Computed values

With DFT (r2SCAN), we obtain for CuAgAu4Zn2 [R-3m, #166] a computed electronic band gap of 0.0 eV.
Calculations on gamma-Na2B4O7 with hybrid DFT (HSE06) yield a computed electronic band gap of 6.8 eV.
Calculations on In2AlF5 [C2/c, #15] with r2SCAN+rVV10 yield a computed electronic band gap of 2.1 eV.
With DFT (r2SCAN), we obtain for Ti2MnPt [Fm-3m] a computed electronic band gap of 0.0 eV.